First-principles data

crystal  space group  case  functional  remark  result
Rh₃Ir₃Mo₂  P6̄m2  substitutional Fe on the Ir site, substituted fraction x = 1/9  HSE06  doubtful: it includes the strain energy of another functional's geometry  substitution energy 0.53 eV
TiCsSeS₂(100) surface  P1̄  slab thickness = 5.4 Å  HSE06  -  E_vac − E_VBM 5.42 eV
AgSrO₂  P4/mmm  substitutional Mn on the Ag site, substituted fraction x = 1/8  r2SCAN  -  average DOS within approximately ±0.4 eV of the Fermi level 0.118 states/eV per atom; spin polarisation in the vicinity of the Fermi level 4.56 %; net spin magnetization integrated over the cell 3.908 μB; largest single-site spin moment (m_max) 3.280 μB
KTl  P63/mmc  -  PBEsol  -  calculated band gap 0.00 eV